Calculated properties

the reaction Ru(Me-amd)2(CO)2* → Ru(Me-amd)2(CO)* + CO* on Ru(0001) precovered with 7.5 O per nm² (1.59 nm² cell, Me-amd: N,N'-dimethylacetamidinate) was studied in harmonic transition-state theory on rev-vdW-DF2 (remark: this method missed its lab check on clean surfaces' barriers; the barrier may be far too high, as the path may not begin at the reactant's lowest pose; may be too fast, as any rise to the separated fragments isn't counted), where its decadic logarithm of the forward rate coefficient in s⁻¹ at 200 °C equals 5.1, its decadic logarithm of the forward rate coefficient in s⁻¹ at 300 °C equals 6.5, its decadic logarithm of the forward rate coefficient in s⁻¹ at 400 °C equals 7.5 and its log10 of the reactive sticking coefficient at 300 °C, neglecting site blocking by the layer equals 0.0. the reaction NiN* → Ni* + N* on Al-terminated Ni2Al3(10-11) was studied in harmonic transition-state theory on optB88-vdW//rev-vdW-DF2 (remark: the same calculation in rev-vdW-DF2 missed its lab check on barriers; the saddle has no imaginary mode on a rigid slab; the saddle is mainly another motion than the bond's breaking), where its decadic logarithm of the forward rate coefficient in s⁻¹ at 200 °C equals 12.4, its decadic logarithm of the forward rate coefficient in s⁻¹ at 300 °C equals 12.4, its decadic logarithm of the forward rate coefficient in s⁻¹ at 400 °C equals 12.4 and its base-10 logarithm of the per-site reverse rate constant in s⁻¹ at 300 °C and unit coverages equals -2.6. the reaction SiH3N(CH3)2* → SiH2N(CH3)2* + H* on Si-terminated MnP-type RhSi(011) (axes b < a < c) precovered with 3.8 CH2CHCH2 per nm² (1.58 nm² cell) was studied in harmonic transition-state theory on RPBE//rev-vdW-DF2 (remark: the layer rearranges into a higher form than its reference, and a lower one may exist; an adsorbed state may be short-lived; it may split as it lands; the layer has a lower arrangement that the search missed; may be too fast, as any rise to the separated fragments isn't counted; the reactant is unbound in this method, so this means little), where its decadic logarithm of the forward rate coefficient in s⁻¹ at 200 °C equals 12.9, its decadic logarithm of the forward rate coefficient in s⁻¹ at 300 °C equals 12.9 and its decadic logarithm of the forward rate coefficient in s⁻¹ at 400 °C equals 12.9. the reaction Hf(NH3)Cp2* → HfCp2* + NH3* on Hf/N-terminated HfN(100) was studied in harmonic transition-state theory on r²SCAN+rVV10//rev-vdW-DF2 (remark: the same calculation in rev-vdW-DF2 missed its lab check on barriers; the saddle has no imaginary mode on a rigid slab), where its decadic logarithm of the forward rate coefficient in s⁻¹ at 200 °C equals 11.0, its decadic logarithm of the forward rate coefficient in s⁻¹ at 300 °C equals 11.3, its decadic logarithm of the forward rate coefficient in s⁻¹ at 400 °C equals 11.5 and its base-10 logarithm of the per-site reverse rate constant in s⁻¹ at 300 °C and unit coverages equals 9.2. the H-elimination step cyclo[CH₂CH₂CH₂CH₂CH₂CH₂]* → cyclo[CH₂CH₂CH₂CH₂CH₂CH]* + H* on a RuAl(110) slab with Al/Ru termination was studied in harmonic transition-state theory on optB88-vdW//rev-vdW-DF2 (remark: the same calculation in rev-vdW-DF2 missed its lab check on barriers), where its decadic logarithm of the forward rate coefficient in s⁻¹ at 200 °C equals 5.5, its decadic logarithm of the forward rate coefficient in s⁻¹ at 300 °C equals 6.8, its decadic logarithm of the forward rate coefficient in s⁻¹ at 400 °C equals 7.7, its base-10 logarithm of the per-site reverse rate constant in s⁻¹ at 300 °C and unit coverages equals 8.9 and its log10 of the reactive sticking probability at 300 °C equals -1.7. Within harmonic transition-state theory on r²SCAN+rVV10//rev-vdW-DF2, Cl loss from Si₂Cl₆* to give SiCl₂SiCl₃* and Cl* on the Si-terminated (111) facet of NiSi₂ already carrying 15.6 Si adatoms per nm² (cell cross-section 1.15 nm^2) (remark: the same calculation in rev-vdW-DF2 missed its lab check on clean surfaces' barriers; may be too fast, as any rise to the separated fragments isn't counted) is found to have a decadic logarithm of the forward rate coefficient in s⁻¹ at 200 °C of 5.7, a decadic logarithm of the forward rate coefficient in s⁻¹ at 300 °C of 6.9, a decadic logarithm of the forward rate coefficient in s⁻¹ at 400 °C of 7.7 and a log10 of the reactive sticking probability at 300 °C of -6.5. Within harmonic transition-state theory on RPBE//rev-vdW-DF2, the elementary step Ir(CH₂CHCH₂)₃* → Ir(CH₂CHCH₂)₂* + CH₂CHCH₂* over Ir(111) in the presence of 3.7 preadsorbed NH species per nm² (cell cross-section 1.61 nm^2) (remark: the layer rearranges into a lower form than its reference; counts from the reactant's rearranged layer; the top may be too high, as its layer is in a higher form than the reactant's; the search may have missed a lower arrangement of the layer; DFT didn't follow the whole path; the saddle is mainly another motion than the bond's breaking; may be too fast, as any rise to the separated fragments isn't counted; the reactant is unbound in this method, so this means little) is found to have a decadic logarithm of the forward rate coefficient in s⁻¹ at 200 °C of 2.7, a decadic logarithm of the forward rate coefficient in s⁻¹ at 300 °C of 4.6 and a decadic logarithm of the forward rate coefficient in s⁻¹ at 400 °C of 5.9. the reaction MoCl₄* + SiI₃* → MoCl₃* + SiClI₃* on tetragonal MoSi₂(110) with a mixed Mo/Si termination was studied in harmonic transition-state theory on optB88-vdW//rev-vdW-DF2 (remark: the same calculation in rev-vdW-DF2 missed its lab check on barriers), where its base-10 logarithm of the per-site forward rate constant in s⁻¹ at 200 °C and unit coverages equals 0.4, its base-10 logarithm of the per-site forward rate constant in s⁻¹ at 300 °C and unit coverages equals 2.7, its base-10 logarithm of the per-site forward rate constant in s⁻¹ at 400 °C and unit coverages equals 4.3 and its base-10 logarithm of the per-site reverse rate constant in s⁻¹ at 300 °C and unit coverages equals 9.3. Within harmonic transition-state theory on r²SCAN+rVV10//rev-vdW-DF2, the reaction Al(CH3CH(CH2)CH3)2* + ZrCp2Cl2* → Al(CH3CH(CH2)CH3)2Cl* + ZrCp2Cl* on Al-terminated D023-ZrAl3(110) (remark: the same calculation in rev-vdW-DF2 missed its lab check on barriers) is found to have a base-10 logarithm of the per-site forward rate constant in s⁻¹ at 200 °C and unit coverages of 4.0, a base-10 logarithm of the per-site forward rate constant in s⁻¹ at 300 °C and unit coverages of 5.2, a base-10 logarithm of the per-site forward rate constant in s⁻¹ at 400 °C and unit coverages of 6.0 and a base-10 logarithm of the per-site reverse rate constant in s⁻¹ at 300 °C and unit coverages of 2.4. Within harmonic transition-state theory on RPBE//rev-vdW-DF2, the reaction cyclo[C(CH3)(NCH3)N(CH3)SiH]* → SiHC(CH3)(NCH3)2* on Ni/Si-terminated NiSi(010) (axes b < a < c) is found to have a decadic logarithm of the forward rate coefficient in s⁻¹ at 200 °C of 10.0, a decadic logarithm of the forward rate coefficient in s⁻¹ at 300 °C of 10.5, a decadic logarithm of the forward rate coefficient in s⁻¹ at 400 °C of 10.9 and a log₁₀ of the backward rate constant kb (s⁻¹) at 300 °C of 9.0. the dissociation of adsorbed H₂ into 2 H adatoms on Mo(321) at an acetylacetonate coverage of 2.4 nm⁻² (1.67 nm² cell, acac: acetylacetonate) was studied in harmonic transition-state theory on r²SCAN+rVV10//rev-vdW-DF2 (remark: the same calculation in rev-vdW-DF2 missed its lab check on clean surfaces' barriers; it may split as it lands), where its decadic logarithm of the forward rate coefficient in s⁻¹ at 200 °C equals 13.0, its decadic logarithm of the forward rate coefficient in s⁻¹ at 300 °C equals 13.1 and its decadic logarithm of the forward rate coefficient in s⁻¹ at 400 °C equals 13.1. the conversion of surface-bound Al(CH₃)₃F and WF₅ into surface-bound Al(CH₃)₂F and W(CH₃)F₅ on W(110) was studied in harmonic transition-state theory on optB88-vdW//rev-vdW-DF2 (remark: the same calculation in rev-vdW-DF2 missed its lab check on barriers; a pose with a barely broken bond is lower; a lower path, on which other bonds change too, may exist; the path's real top is probably higher; a lower minimum lies just before the saddle; only an estimate, as no saddle converged; further bonds break past the saddle), where its base-10 logarithm of the per-site forward rate constant in s⁻¹ at 200 °C and unit coverages equals 5.2, its base-10 logarithm of the per-site forward rate constant in s⁻¹ at 300 °C and unit coverages equals 6.6 and its base-10 logarithm of the per-site forward rate constant in s⁻¹ at 400 °C and unit coverages equals 7.6. CO₂_ads → CO_ads + O_ads on aluminum-terminated NiAl(100) was studied in harmonic transition-state theory on rev-vdW-DF2 (remark: this method missed its lab check on barriers), where its decadic logarithm of the forward rate coefficient in s⁻¹ at 200 °C equals 6.8, its decadic logarithm of the forward rate coefficient in s⁻¹ at 300 °C equals 7.9, its decadic logarithm of the forward rate coefficient in s⁻¹ at 400 °C equals 8.7, its base-10 logarithm of the per-site reverse rate constant in s⁻¹ at 300 °C and unit coverages equals 1.0 and its log10 of the reactive sticking probability at 300 °C equals 0.0. SiH₂I₂_ads → SiHI₂_ads + H_ads on silicon-terminated Mo₅Si₃(110) was studied in harmonic transition-state theory on r²SCAN+rVV10//rev-vdW-DF2 (remark: the same calculation in rev-vdW-DF2 missed its lab check on barriers; it probably has a faster way to split; further bonds break past the saddle), where its decadic logarithm of the forward rate coefficient in s⁻¹ at 200 °C equals 3.9, its decadic logarithm of the forward rate coefficient in s⁻¹ at 300 °C equals 5.6, its decadic logarithm of the forward rate coefficient in s⁻¹ at 400 °C equals 6.7, its base-10 logarithm of the per-site reverse rate constant in s⁻¹ at 300 °C and unit coverages equals 1.1 and its log10 of the reactive sticking probability at 300 °C equals 0.0. the reaction SiH3CH3* → CH3* + SiH3* on Si-terminated PtSi(011) (axes b < a < c) precovered with 15.8 Si per nm² (cell cross-section 1.58 nm^2) was studied in harmonic transition-state theory on rev-vdW-DF2 (remark: this method missed its lab check on clean surfaces' barriers; the search may have missed a lower arrangement of the layer), where its decadic logarithm of the forward rate coefficient in s⁻¹ at 200 °C equals -7.1, its decadic logarithm of the forward rate coefficient in s⁻¹ at 300 °C equals -3.8, its decadic logarithm of the forward rate coefficient in s⁻¹ at 400 °C equals -1.5 and its log10 of the reactive sticking probability at 300 °C equals -15.9. Within harmonic transition-state theory on rev-vdW-DF2, the reaction RhCp(CO)2* → RhCp(CO)* + CO* on Rh(100) (remark: this method missed its lab check on barriers; an adsorbate's ring lies on the surface, and has nearly left its metal) is found to have a decadic logarithm of the forward rate coefficient in s⁻¹ at 200 °C of 11.5, a decadic logarithm of the forward rate coefficient in s⁻¹ at 300 °C of 11.7 and a decadic logarithm of the forward rate coefficient in s⁻¹ at 400 °C of 11.9. the reaction (Cp)* → cyclo[CCHCHCHCH]* + H* on Ni-terminated δ-Ni2Si(100) (axes b < a < c) precovered with 15.3 Si per nm² (cell cross-section 1.05 nm^2) was studied in harmonic transition-state theory on rev-vdW-DF2 (remark: this method missed its lab check on clean surfaces' barriers; the surface itself rearranges; the barrier may be too high, as the path starts above the reactants' lowest state), where its decadic logarithm of the forward rate coefficient in s⁻¹ at 200 °C equals 0.0, its decadic logarithm of the forward rate coefficient in s⁻¹ at 300 °C equals 2.5 and its decadic logarithm of the forward rate coefficient in s⁻¹ at 400 °C equals 4.3. the reaction SiH₃N(CH₃)₂* → N(CH₃)₂* + SiH₃* on Si-terminated C54-TiSi₂(111) precovered with 8.8 Si per nm² (cell cross-section 1.36 nm^2) was studied in harmonic transition-state theory on optB88-vdW//rev-vdW-DF2 (remark: the same calculation in rev-vdW-DF2 missed its lab check on clean surfaces' barriers), where its decadic logarithm of the forward rate coefficient in s⁻¹ at 200 °C equals 5.7, its decadic logarithm of the forward rate coefficient in s⁻¹ at 300 °C equals 6.8, its decadic logarithm of the forward rate coefficient in s⁻¹ at 400 °C equals 7.6, its base-10 logarithm of the per-site reverse rate constant in s⁻¹ at 300 °C and unit coverages equals 2.9 and its log10 of the reactive sticking probability at 300 °C equals -3.8. Within harmonic transition-state theory on RPBE//rev-vdW-DF2, the dissociation step Al(CH₃)₂Cl(a) → Al(CH₃)Cl(a) + CH₃(a) on the Al-terminated Al₃Ti(110) slab with extra Al preadsorbed at an areal density of 17.1 nm⁻² (cell cross-section 1.4 nm^2) (remark: the barrier may be too high, as the path starts above the reactants' lowest state; may be too fast, as any rise to the separated fragments isn't counted) is found to have a decadic logarithm of the forward rate coefficient in s⁻¹ at 200 °C of 8.0, a decadic logarithm of the forward rate coefficient in s⁻¹ at 300 °C of 8.7, a decadic logarithm of the forward rate coefficient in s⁻¹ at 400 °C of 9.2 and a log10 of the reactive sticking probability at 300 °C of -7.0. dissociation of adsorbed SiH₃CH₃ into SiH₂CH₃* and H* on Si-terminated CoSi₂(111) bearing 6.3 CH₂CHCH₂ per nm² (cell cross-section 1.12 nm^2) was studied in harmonic transition-state theory on RPBE//rev-vdW-DF2 (remark: the surface itself rearranges; the search may have missed a lower arrangement of the layer; no saddle was found on the path; the reactant is unbound in this method, so this means little), where its decadic logarithm of the forward rate coefficient in s⁻¹ at 200 °C equals -16.9, its decadic logarithm of the forward rate coefficient in s⁻¹ at 300 °C equals -11.9 and its decadic logarithm of the forward rate coefficient in s⁻¹ at 400 °C equals -8.4. Within harmonic transition-state theory on optB88-vdW//rev-vdW-DF2, the reaction SiH2Cl2* → SiHCl2* + H* on Si-terminated tetragonal WSi2(112) precovered with 14.5 Si per nm² (1.24 nm² cell) (remark: the same calculation in rev-vdW-DF2 missed its lab check on clean surfaces' barriers; the surface itself rearranges; the layer rearranges into a lower form than its reference; an adsorbed state may be short-lived; the search may have missed a lower arrangement of the layer) is found to have a decadic logarithm of the forward rate coefficient in s⁻¹ at 200 °C of 8.5, a decadic logarithm of the forward rate coefficient in s⁻¹ at 300 °C of 9.1 and a decadic logarithm of the forward rate coefficient in s⁻¹ at 400 °C of 9.4. SiH₃CH₃* → SiH₂CH₃* + H* on O-precovered, Si-terminated Mo₃Si(110) (17.0 O/nm²) (cell cross-section 1.35 nm^2) was studied in harmonic transition-state theory on rev-vdW-DF2 (remark: this method missed its lab check on clean surfaces' barriers; the surface itself rearranges; the layer rearranges into a lower form than its reference; it may split as it lands; the layer has a lower arrangement that the search missed; counts from the reactant's rearranged layer; the top may be too high, as its layer is in a higher form than the reactant's; the search may have missed a lower arrangement of the layer; may include a further rebuilding of the surface), where its decadic logarithm of the forward rate coefficient in s⁻¹ at 200 °C equals 2.8, its decadic logarithm of the forward rate coefficient in s⁻¹ at 300 °C equals 4.5 and its decadic logarithm of the forward rate coefficient in s⁻¹ at 400 °C equals 5.7. Mo(NH₃)P(PF₃)₃* → Mo(NH₃)(PF₃)₃* + P* on the Mo/N-terminated β-Mo₂N(001) surface was studied in harmonic transition-state theory on RPBE//rev-vdW-DF2 (remark: the barrier may be too low, as DFT didn't follow the whole path), where its decadic logarithm of the forward rate coefficient in s⁻¹ at 200 °C equals 7.4, its decadic logarithm of the forward rate coefficient in s⁻¹ at 300 °C equals 8.2, its decadic logarithm of the forward rate coefficient in s⁻¹ at 400 °C equals 8.8 and its base-10 logarithm of the per-site reverse rate constant in s⁻¹ at 300 °C and unit coverages equals 4.2. the reaction Cu(P(CH3)3)(acac)* → Cu(P(CH3)3)* + acac* on Al-terminated θ-CuAl2(001) precovered with 8.2 O per nm² (1.83 nm² cell, acac: acetylacetonate) was studied in harmonic transition-state theory on r²SCAN+rVV10//rev-vdW-DF2 (remark: the same calculation in rev-vdW-DF2 missed its lab check on clean surfaces' barriers; the surface itself rearranges; the layer rearranges into a lower form than its reference; it may split as it lands; the layer has a lower arrangement that the search missed; the saddle has no imaginary mode on a rigid slab; counts from the reactant's rearranged layer; the search may have missed a lower arrangement of the layer; the saddle is mainly another motion than the bond's breaking), where its decadic logarithm of the forward rate coefficient in s⁻¹ at 200 °C equals 10.8, its decadic logarithm of the forward rate coefficient in s⁻¹ at 300 °C equals 11.1 and its decadic logarithm of the forward rate coefficient in s⁻¹ at 400 °C equals 11.3. breakdown of SiCl₂(CH₃)₂ already adsorbed on copper (111) into SiCl₂CH₃* and CH₃* was studied in harmonic transition-state theory on r²SCAN+rVV10//rev-vdW-DF2 (remark: the same calculation in rev-vdW-DF2 missed its lab check on barriers), where its decadic logarithm of the forward rate coefficient in s⁻¹ at 200 °C equals -13.1, its decadic logarithm of the forward rate coefficient in s⁻¹ at 300 °C equals -8.5, its decadic logarithm of the forward rate coefficient in s⁻¹ at 400 °C equals -5.3, its base-10 logarithm of the per-site reverse rate constant in s⁻¹ at 300 °C and unit coverages equals -7.0 and its log10 of the reactive sticking probability at 300 °C equals -20.0. the reaction Co(iPr-amd)2* → Co(iPr-amd)* + iPr-amd* on Co/Si-terminated CoSi(100) precovered with 20.5 Co per nm² (1.56 nm² cell, iPr-amd: N,N'-diisopropylacetamidinate) was studied in harmonic transition-state theory on RPBE//rev-vdW-DF2 (remark: may include the slab's own magnetism; only an estimate, as no saddle converged; may be too fast, as any rise to the separated fragments isn't counted; may be bound too weakly, as this method favours another spin), where its decadic logarithm of the forward rate coefficient in s⁻¹ at 200 °C equals -1.9, its decadic logarithm of the forward rate coefficient in s⁻¹ at 300 °C equals 0.6, its decadic logarithm of the forward rate coefficient in s⁻¹ at 400 °C equals 2.4 and its log10 of the reactive sticking probability at 300 °C equals -17.4. the reaction AlH3(N(CH3)3)* → AlH2(N(CH3)3)* + H* on Al-terminated Al3Ta(110) precovered with 17.2 Al per nm² (cell cross-section 1.4 nm^2) was studied in harmonic transition-state theory on r²SCAN+rVV10//rev-vdW-DF2 (remark: the same calculation in rev-vdW-DF2 missed its lab check on clean surfaces' barriers; may be too fast, as any rise to the separated fragments isn't counted), where its decadic logarithm of the forward rate coefficient in s⁻¹ at 200 °C equals 10.1, its decadic logarithm of the forward rate coefficient in s⁻¹ at 300 °C equals 10.7, its decadic logarithm of the forward rate coefficient in s⁻¹ at 400 °C equals 11.1 and its log10 of the reactive sticking probability at 300 °C equals 0.0. Within harmonic transition-state theory on r²SCAN+rVV10//rev-vdW-DF2, breakdown of PtO(CH₂CHCH₂) already adsorbed on platinum (111) into PtO* and CH₂CHCH₂* (remark: the same calculation in rev-vdW-DF2 missed its lab check on barriers; DFT didn't follow the whole path) is found to have a decadic logarithm of the forward rate coefficient in s⁻¹ at 200 °C of 7.6, a decadic logarithm of the forward rate coefficient in s⁻¹ at 300 °C of 8.6, a decadic logarithm of the forward rate coefficient in s⁻¹ at 400 °C of 9.2 and a base-10 logarithm of the per-site reverse rate constant in s⁻¹ at 300 °C and unit coverages of 7.8. the reaction SiOC(CH3)(CHC(CH3)(O))* → acac* + Si* on Sc/Si-terminated ScSi(010) (axes c < a < b) (acac: acetylacetonate) was studied in harmonic transition-state theory on rev-vdW-DF2 (remark: this method missed its lab check on barriers), where its decadic logarithm of the forward rate coefficient in s⁻¹ at 200 °C equals 11.1, its decadic logarithm of the forward rate coefficient in s⁻¹ at 300 °C equals 11.5, its decadic logarithm of the forward rate coefficient in s⁻¹ at 400 °C equals 11.7 and its base-10 logarithm of the per-site reverse rate constant in s⁻¹ at 300 °C and unit coverages equals 3.5. Within harmonic transition-state theory on rev-vdW-DF2, the reaction AlH(CH3)2* → Al(CH3)2* + H* on Al-terminated γ-TiAl(110) precovered with 4.4 N(CH3)2 per nm² (1.37 nm² cell) (remark: this method missed its lab check on clean surfaces' barriers; the layer rearranges into a higher form than its reference, and a lower one may exist; an adsorbed state may be short-lived) is found to have a decadic logarithm of the forward rate coefficient in s⁻¹ at 200 °C of 13.0, a decadic logarithm of the forward rate coefficient in s⁻¹ at 300 °C of 13.1 and a decadic logarithm of the forward rate coefficient in s⁻¹ at 400 °C of 13.1.